DFT results

Formula; Space group; Case; Functional; Remark; Ru impurity formation energy in the Ti-rich limit, referenced to bulk Ru [eV]; Ru impurity formation energy in the Al-rich limit, referenced to bulk Ru [eV]
titanium trialuminide; I4/mmm, #139; ruthenium substitutional on titanium, rich limits from the elemental reference phases or the onset of spontaneous vacancy formation, neglecting secondary compound phases; RPBE on r2SCAN geometries; not checked against measurements; 0.08; -1.47